ωB97M-V/SMD//B3LYP-D4 gives the fourth intermediate in the aqueous cleavage of the Si-O bond of SiF3-OSi(OH)3 (a cluster model of SiO2) by H3PO4 (3 further explicit waters, etchant at 1 mol/L, associative path; at this point: adduct) a Wiberg bond index of the Si–O bond to the leaving group of 0.31, an intrinsic atomic orbital partial charge on the central silicon atom of 1.96 e and a q$_{IAO}$(leaving O) of -0.82 e.
harmonic transition-state theory on RPBE//rev-vdW-DF2 gives the elementary step CHC* + O* → C2* + OH* on Mo(321) a log₁₀(k$_{1}$/s⁻¹), forward step, per site with θ = 1 for each adsorbed reactant, T = 200 °C of -2.2, a log₁₀(k$_{1}$/s⁻¹), forward step, per site with θ = 1 for each adsorbed reactant, T = 300 °C of 0.4, a log₁₀(k$_{1}$/s⁻¹), forward step, per site with θ = 1 for each adsorbed reactant, T = 400 °C of 2.3 and a log10 k$_{b}$ (s⁻¹ per site, unit coverages) at 300 °C of 3.6.
DD-r2SCAN gives an Ag-on-Ti substitution in rutile (TiO$_{2}$) (spin magnetic moments of 1 and 0 μB in charge states 0 and -1, respectively, metastable in charge state 0) (remark: the spin is unsure; depends on the cell's size; the host also self-traps holes; such values missed their lab check) a vertical photoluminescence energy for hole capture at charge -1 of 0.09 eV and a vertical optical ionization energy, hole to the valence band, initial charge state 0 of 1.68 eV.
ωB97X-D3(BJ) predicts that gaseous AsOCl3 (name: trichlorooxoarsenic) has a net atomic charge of arsenic in the Hirshfeld scheme of 0.51 e, a net atomic charge of oxygen in the Hirshfeld scheme of -0.38 e and a Hirshfeld partial charge on each chlorine atom of -0.04 e.
a collision-limit estimate on ωB97M(2)//PBE0-D3(BJ) gives the gas-phase reaction Ag(NH2) → Ag + NH2 (remark: not checked against measurements) a maximum possible log10 k∞ at 200 °C, k∞ in s⁻¹ of -4.8, a maximum possible log10 k∞ at 300 °C, k∞ in s⁻¹ of -1.2 and a maximum possible log10 k∞ at 400 °C, k∞ in s⁻¹ of 1.3.
rev-vdW-DF2 on r2SCAN+rVV10 geometries gives one Al atom on free-standing monolayer h-BN with a single B vacancy, at 2% biaxial tension (remark: the same calculation in r2SCAN+rVV10 missed its lab check; the saddle is unconfirmed) a transition-state energy relative to the isolated atom, for passage through the sheet of -11.04 eV and a transition-state energy of through-layer migration, adatom on the pristine layer as reference of -10.70 eV.
one-shot HSE06 on r2SCAN+rVV10 orbitals and geometries predicts that the 5-cation-layer free-standing (111) slab of cubic P$\bar{4}$3m HfO$_{2}$ (NH substituted for O on both faces, 2 per face per 44 Å² cell) (remark: not checked against measurements; the film left that phase as it relaxed, and what it became depends on the search; sensitive to the arrangement of H; the k-mesh can miss a band edge) has an ionization potential (IP) at the face with the higher vacuum level of 6.73 eV, an IE (lower-E$_{vac}$ face) of 4.80 eV, an electron affinity χ on the side with the higher vacuum level of 2.93 eV, an electron affinity (EA) on the lower-vacuum-level side of 1.00 eV and a computed bandgap energy (counting any surface states) of 3.80 eV.
DFT-r2SCAN predicts that wurtzite GaN with Zn on 16.7% of the cation sites and Ti on 16.7% of the cation sites ((0001) film at +2% biaxial strain, one quasi-random Ga32Zn8Ti8N48 cell, single domain) (remark: not checked against measurements) has a piezoelectric modulus e$_{33}$ of 1.31 C m⁻², a piezoelectric modulus e$_{31}$ of -0.16 C m⁻², a piezoelectric modulus e$_{15}$ of -0.09 C m⁻² and a thin-film piezoelectric stress constant e31,f (clamped) of -0.64 C m⁻².
transition-state theory with Eckart tunneling on PW6B95-D3(BJ)//ωB97X-D3(BJ) predicts that the reaction of SiH$_{2}$Cl$_{2}$ with Si$_{2}$H$_{6}$ to form SiH$_{3}$SiHCl$_{2}$ and SiH$_{4}$ in the gas phase (remark: not checked against measurements) has a log₁₀[k$_{∞}$(100 °C)/(cm³ molec⁻¹ s⁻¹)] of -47.2, a log₁₀[k$_{∞}$(200 °C)/(cm³ molec⁻¹ s⁻¹)] of -40.3, a log₁₀[k$_{∞}$(300 °C)/(cm³ molec⁻¹ s⁻¹)] of -35.8 and a log₁₀[k$_{∞}$(400 °C)/(cm³ molec⁻¹ s⁻¹)] of -32.6.
ωB97M-V//PBE0-D3(BJ) predicts that the gas-phase reaction SnCl3(NiPr2) → SnHCl3 + iPrN=CMe2 (remark: not checked against measurements) has a molar enthalpy of reaction, Δ_rH_m, at 298 K of 78.1 kJ/mol, a reaction free energy at 298 K and 1 bar of 22 kJ/mol, a reaction free energy at 500 K and 1 bar of -18 kJ/mol and a reaction free energy at 700 K and 1 bar of -58 kJ/mol.
RPBE ΔSCF on r2SCAN+rVV10 geometries gives a surface Ti atom (bonded to 8 Si, and to Cl of the adsorbate; level with the adsorbate-free surface's top heavy atom; one of 2 alike) beside reacted TaCl5 (split into Cl4Ta (on Si and Ti) and Cl (on Ti)) on pristine (001) facet of C54-type TiSi$_{2}$ (adsorbate coverage of 0.64 per nm²) (remark: its lab check passed, but had no case like this; the thin slab distorts; the surface is metastable, as it has a lower form; its calibration, in a metal, may not carry over; other products may be lower) a Ti 2p3/2 BE (vs. E$_{F}$, one-point calibration to experiment) of 453.94 eV.
harmonic transition-state theory on rev-vdW-DF2 predicts that *RhCl(PF3)2 + *Al → *Rh(PF3)2 + *AlCl on Rh(211) (remark: this method missed its lab check on barriers; the barrier may be far too high, as the path may not begin at the reactant's lowest pose; only an estimate, as no saddle converged) has a log10 k$_{b}$ (s⁻¹ per site, unit coverages) at 300 °C of 4.5.